Relaxed structures from a DFT study of the aqueous cleavage of the Ga-N bond of GaCl2(H2O)-NH2 (a cluster model of GaN) by HF; 3 further explicit waters

They can include metastable forms and fragments. Learned potentials proposed many of the starting structures.

An intermediate (2 Cl, 1 F, 1 Ga, 11 H, 1 N and 4 O atoms, singlet), relaxed in B3LYP-D4 in a continuum of water:
20
pbc="F F F"
O -1.435 -0.582 -0.16
Ga 0.522 -0.806 -1.001
Cl 2.665 -0.641 -1.89
Cl -0.037 -2.991 -1.569
N -0.332 -0.055 -2.721
F 1.118 -1.252 0.74
O 0.664 1.253 -0.419
O 0.581 -0.307 3.15
O -0.991 1.31 1.697
H -1.468 0.063 0.594
H -1.541 1.984 2.124
H -0.03 -0.582 -3.545
H -1.354 -0.102 -2.684
H 0.85 -0.692 2.279
H -0.478 0.842 2.407
H 1.582 1.498 -0.222
H 0.135 1.475 0.391
H 1.387 0.09 3.513
H -0.074 0.924 -2.871
H -1.767 -1.426 0.187
